DFT results

| crystal | symmetry | system | functional | surface energy σ [J/m²] |
|---|---|---|---|---|
| Ba₂MgGe₂ | Cmcm | (010)-oriented surface | r2SCAN meta-GGA | 0.27 |
| C15 ThRu₂ | - | (111)-oriented surface | DFT (PBE) | 1.85 |